When a sheet of ZrSnTe4 (biaxial in-plane strain ε = +1.6%) is calculated with PBE (remark: doubtful), the N(E) within ~0.2 eV of EF is 0.363 states/eV per atom.
When Sc3Ga2N5 (C2/m) is calculated with PBE, the effective mass of electrons is 0.40 m0.
When BaGeZr2O6 (Pmm2) is calculated with SevenNet-0 (machine-learned potential), the frequency of the lowest Γ-point optical mode (negative values denote imaginary frequencies) is -172.8 1/cm.
We ran GFN1-xTB (tight binding) on 1T-PtS2 (P-3m1) (under biaxial strain of -3.6% in the (0001) plane, other dimensions fixed) and found that its frequency of the lowest Γ-point optical mode (negative values denote imaginary frequencies) is -295.0 1/cm.